DFT results

Compound; Space group; Case; Theory; Remark; Isotropic hyperfine parameter A_iso of ¹⁴N [MHz]; ¹⁴N anisotropic hyperfine constant b (A∥ = a + 2b) [MHz]
beta-Si3N4; P63/m; Si on N's site, charge 0, spin 1/2, on the N site with 3 Si at a mean 1.73 Å, about C3h symmetry, nucleus: N with 3 Si at 1.76 Å, 2.83 Å from the atom with the most spin, mean of 2 alike; r2SCAN on HSE06 geometries; "this charge is never the stable one; in a test radical the isotropic part was over 25% off the all-electron value"; 24.6; 4.76